Computed values

With r²SCAN, we obtain for ZrIrPdAl [F-43m] a density of states at the Fermi level with spin-orbit coupling of 0.51 per eV per atom.